Computed values

Calculations on the (311) face of Y4IrIn [F-43m, #216] with r²SCAN yield a specific surface energy of 1.21 J/m^2.

With Meep, on r²SCAN, we obtain for Th2Se3 [Pnma, #62] a wire-grid polarisation extinction ratio for 365 nm light of 15.3 dB and a TM transmittance of the wire-grid polarizer at 365 nm of 75 %.

Calculations on Pr4Ge2Cl3 [P-3m1, #164] with rev-vdW-DF2 (remark: 4f moments left out) yield a net magnetization of 0.00 μB/atom.

Calculations on anhydrite III (CaSO4) [P6222, #180] with r²SCAN+rVV10 yield a formation energy per atom of -2.42 eV/atom. Experiment gives it a formation enthalpy of -340.64 kcal/mol, or -2.4619 eV/atom (soluble α, 298 K).

With HSE06, on the structure from r²SCAN, we obtain for CsK2Sc(PO4)2 [P-3m1, #164] an ε∞ (HSE06) of 2.74.

With Eliashberg theory (on r²SCAN's linear response, with PBEsol's spin-orbit correction), we obtain for B1 YBi a Sommerfeld coefficient γ (r2SCAN, SOC-corrected where applicable) of 0.72 mJ/(mol K²), an anisotropic Eliashberg Tc (r2SCAN, with any spin-orbit correction) of 0.0 K, an electron-phonon coupling strength of 0.11, a Tc from the isotropic Eliashberg equations using r2SCAN with any SOC correction applied of 0.0 K, a λep⟨(ħω)²⟩ in r²SCAN, including any correction for spin–orbit coupling of 23 meV² and an electron-phonon-coupling-weighted log-average phonon energy of 12.1 meV.

Calculations on Mn2As [P4/nmm, #129] with r²SCAN yield a rigidity modulus of 32 GPa and an elastic modulus (E) of 83 GPa.

Calculations on SbSe2 [C2/m, #12] with HSE06 with spin-orbit coupling yield a signed inversion gap at the HSE06 level (positive if normal, negative if inverted) of 1.30 eV, a HSE06 band gap including spin–orbit coupling of 1.03 eV and a HSE06 topological band gap of 0.00 eV.

With anisotropic Eliashberg theory in r²SCAN, we obtain for NiAl2 [Fm-3m, #225] (spin-orbit: if heavy) an anisotropic Eliashberg Tc (r2SCAN, with any spin-orbit correction) of 0.0 K.

With r²SCAN, we obtain for NbW7 [P4/mmm] an average volume per atom of 16.1 Å³ per atom.

With r²SCAN, we obtain for the (110) surface of Ga2TeSe2 [Cc] (remark: may be polar) a specific surface energy of 0.42 J/m^2.

With r²SCAN+rVV10, we obtain for orthorhombic ZnGeN2 a volumetric mass density of 6.12 g/cm^3, an E_compound − E_competing phases of -235 meV per atom and an energy of cohesion of 4.23 eV/atom.

With Boltzmann equation in the hybrid HSE06, we obtain for La4MgMo2O12 [P-1, #2] (temperature: 300) a mode-averaged phonon linewidth normalized by frequency at 300 K with the HSE06 hybrid functional of 4.5 % and an off-diagonal fraction κOD/κL at 300 K from phonon Boltzmann transport at the HSE06 level of 31.13 %.

Calculations on Ba2Bi2O2Te3 [C2/m, #12] (gap: HSE06, wavelength: 1550, thickness: 500) with r²SCAN yield a calculated Kane energy at the minimum direct band gap of 1.61 eV.

With HSE, we obtain for half-Heusler NbCoSn a calculated min. direct gap of 1.68 eV.

Calculations on the (100) face of In3Si23 [Pm-3n, #223] with r²SCAN (remark: perhaps lowered by a distortion) yield a specific surface energy of 0.95 J/m^2.

Calculations on the (211) face of Cr3Si-type Mo3Pt with r²SCAN yield a specific surface energy of 2.82 J/m^2.

With HSE, we obtain for La2ZnO4 [Pnma, #62] a calculated min. direct gap of 4.40 eV, a calculated E_gap with SO coupling of 4.36 eV, a volumetric mass density of 5.60 g/cm^3 and an E_compound − E_competing phases of 36 meV per atom.

With r²SCAN, we obtain for the (10-14) face of MgScAlO4 [R3m, #160] (remark: may be polar) a specific surface energy of 1.66 J/m^2.

With r²SCANh, of the electrons alone, at long wavelengths, we obtain for SrMo3O10 [P21/c, #14] a linear birefringence of 0.255 and a refraction index of 2.055.

Calculations on the (331) face of RuPt7 [Fm-3m, #225] with r²SCAN yield a specific surface energy of 2.00 J/m^2.

Calculations on BaGa2O4 [P63, #173] (temperature: 300, mass of: Ga, mass: 27.0) with Boltzmann equation in r²SCAN, with Ga's mass set to 27 yield an average phonon linewidth-to-frequency ratio at 300 K from the r2SCAN Boltzmann transport equation with the mass of one element modified of 4.44 %, a coherence fraction κC/(κP + κC) at 300 K from r2SCAN BTE calculations with one element's mass modified of 53.69 %, a relative weight of four-phonon processes in the scattering of heat-conducting phonons at 300 K after changing the mass of one atomic species (r2SCAN Boltzmann transport) of 20.9 % and a Λ50 at 300 K (phonon BTE, r2SCAN, mass of one element changed) of 14.3 nm.

With r²SCAN, we obtain for the (112) surface of Fe3Co [P4/mmm] a specific surface energy of 2.78 J/m^2.

Calculations on cristobalite-type BAsO4 [I-4, #82] with derived from AMSET without the carriers' screening of phonons (r²SCAN's bands fitted to HSE06's, with spin-orbit coupling), and from the phonons' Boltzmann equation (r²SCAN) yield a maximum n-type thermoelectric figure of merit at 900 K (κL scaled from 300 K) of 0.0178.

With r²SCAN+rVV10, we obtain for Rb3TbI6 [C2, #5] a formation energy per atom of -1.65 eV/atom.

Calculations on YInN2 [Pmma, #51] with PBEsol, with the gap widened to HSE06's yield an ε∞ (scissor-corrected to the HSE06 gap) of 6.7 and a static relative permittivity εr with the bandgap opened to match HSE06 of 36.4.

Calculations on Li4Ni3Ti3Sb2O16 [P1] with r²SCAN+U (remark: the magnetic order is undecided) yield a site magnetic moment (max.) of 1.67 μ_B, a net magnetization of 0.08 T and a min(E_non-FM) − EFM of -1.7 meV per magnetic atom.

Calculations on Ca2Rh3Au [R-3m, #166] with GGA-PBEsol yield a volumetric mass density of 9.06 g/cm^3, an E_compound − E_competing phases of -3 meV per atom and a DOS at the Fermi level of 0.75 per eV per atom.

Calculations on Al2SiTe [I-42d, #122] with Boltzmann equation in r²SCAN yield an anisotropy factor κ_lat(max)/κ_lat(min) at T = 300 K from the BTE with the r2SCAN meta-GGA of 1.10, a lattice thermal conductivity along the least conductive direction at 300 K (BTE, r2SCAN) of 14.77 W/m·K, a r2SCAN average phonon linewidth-to-frequency ratio at 300 K of 0.7 % and a lattice thermal conductivity (κxx + κyy + κzz)/3 at 300 K (r2SCAN, BTE) of 15.78 W/m·K.

Calculations on Hf3SnO8 [P1] with r²SCAN+rVV10 yield an average volume per atom of 11.6 Å³ per atom.

Calculations on CaBeO2 [P3121, #152] with r²SCAN, from the elastic constants yield a polycrystalline longitudinal sound velocity of 8.98 km s⁻¹, a transverse elastic wave velocity vt of the polycrystalline material of 5.18 km s⁻¹ and a Debye temperature (TD) derived from the elastic tensor of 782 K.

With r²SCAN, we obtain for RbNi4Sb2 [R-3m] a calculated electronic band gap of 0.00 eV.